Simulation summary

Q: What does r²SCAN+rVV10 with HSE06 band edges give for P63/mmc WS2(0001) on P212121 BaSiO3(001)?
A: The VBO (WS2 − BaSiO3) is 1.35 eV and the CBO (WS2 − BaSiO3) is -3.61 eV.

Q: What does r²SCAN+rVV10 with HSE06 band edges give for the Cc Ga2Se3(010)/P-3m1 CaMg2Sb2(0001) interface?
A: The VBO (Ga2Se3 − CaMg2Sb2) is -1.03 eV and the CBO (Ga2Se3 − CaMg2Sb2) is -0.15 eV.